Calculated properties

CaGa2O4 (Fd-3m) was studied in r2SCAN+rVV10, where its calculated density equals 4.97 g/cm³ and its energy of cohesion equals 5.23 eV atom⁻¹. Within r2SCAN+U, Cr3Li2O8Ti (R-3m) is found to have a calculated density of 4.07 g/cm³, an energy relative to the most stable decomposition products of 16 meV atom⁻¹ and a density of states at the Fermi level of 0.31 per eV per atom. AgCu4Tb (F-43m) was studied in r²SCAN, where its calculated density equals 9.74 g/cm³, its energy relative to the most stable decomposition products equals -39 meV atom⁻¹ and its density of states at the Fermi level equals 0.54 per eV per atom. MoN2Zr (P63/mmc) (spin-unpolarized) was studied in r²SCAN, where its calculated density equals 8.13 g/cm³, its energy of cohesion equals 6.24 eV atom⁻¹ and its density of states at the Fermi level equals 0.237 per eV per atom. Ge40NSc30 (Amm2) (spin-unpolarized) was studied in r²SCAN, where its calculated density equals 5.30 g/cm³, its energy of cohesion equals 4.68 eV atom⁻¹ and its density of states at the Fermi level equals 0.304 per eV per atom. Co47Ga16Sc (Fmm2) was studied in r²SCAN, where its calculated density equals 8.77 g/cm³, its energy relative to the most stable decomposition products equals 23 meV atom⁻¹, its energy of cohesion equals 4.34 eV atom⁻¹ and its density of states at the Fermi level equals 0.61 per eV per atom. Within r²SCAN, Li2O3Pt (Fddd) (spin-unpolarized) is found to have a calculated density of 7.65 g/cm³ and an energy of cohesion of 4.39 eV atom⁻¹. Fe11Si12Zr12 (Pm) (spin-unpolarized) was studied in r²SCAN, where its calculated density equals 6.42 g/cm³, its energy of cohesion equals 5.62 eV atom⁻¹ and its density of states at the Fermi level equals 0.38 per eV per atom. ordered Ga0.75Al0.25P (P-43m) was studied in r²SCAN, where its calculated density equals 3.67 g/cm³, its energy relative to the most stable decomposition products equals 3 meV atom⁻¹ and its energy of cohesion equals 3.78 eV atom⁻¹. PPtSc (P-6m2) was studied in r²SCAN, where its calculated density equals 8.84 g/cm³, its energy relative to the most stable decomposition products equals 18 meV atom⁻¹, its energy of cohesion equals 5.70 eV atom⁻¹ and its density of states at the Fermi level equals 0.37 per eV per atom. Ba5O6Sr (C2/m) was studied in r²SCAN, where its calculated density equals 5.85 g/cm³, its energy relative to the most stable decomposition products equals 13 meV atom⁻¹ and its energy of cohesion equals 5.20 eV atom⁻¹. Within r²SCAN, NiSmTi (P4/nmm) is found to have a calculated density of 7.22 g/cm³, an energy relative to the most stable decomposition products of -32 meV atom⁻¹ and a density of states at the Fermi level of 0.80 per eV per atom.